First-principles data

Q: What does HSE06 on r2SCAN geometries give for an O atom (bonded to 2 In and 1 Ga; 3.58 Å from the defect) at interstitial H (charge -1; as a hydroxyl; nearest metals Ga at 2.5 Å, Ga at 2.7 Å, In at 2.8 Å, Ga at 3.2 Å and Zn at 3.2 Å) in a-InGaZnO4 (remark: such values missed their lab check; a learned potential made the glass; it may ionize in a larger cell; metals trap two of the electrons, and in HSE06 such forms are almost never as stable as charge +1; includes a lasting rearrangement of the glass)?
A: The quadrupole coupling C_Q of ¹⁷O is 5.63 MHz.